{"formula": "monoclinic In2AsPO8", "sg": "No. 5", "xc": "DFT (PBEsol)", "mean electron mass [electron masses]": 0.67}
{"formula": "ZnCl2", "case": "2D form", "xc": "DFT (PBE)", "mean electron mass [electron masses]": 0.44}
{"formula": "tetragonal PbAl2HfO6", "sg": "No. 123", "xc": "LDA (VWN)", "mean electron mass [electron masses]": 0.49}
{"formula": "tetragonal AlZr2NbO8", "sg": "No. 82", "case": "ε_[001] = -1%, uniaxial", "xc": "DFT (PBEsol)", "mean electron mass [electron masses]": 1.32}